Simulation summary

[HSE06] monoclinic HfO2, molybdenum atom occupying a hafnium lattice site, charge +1, spin 1/2, about C1 symmetry, nucleus: Hf with 7 O at 2.04 to 2.23 Å, 3.41 Å from the atom with the most spin (remark: hardly checked against measurements for such a metal; the isotropic part lacks core polarization): ¹⁷⁷Hf A-tensor eigenvalue of smallest magnitude = 22.0 MHz, hafnium-177 hyperfine interaction tensor eigenvalue with the middle absolute value = 22.6 MHz, ¹⁷⁷Hf HFC principal value Aii (greatest in magnitude) = 25.8 MHz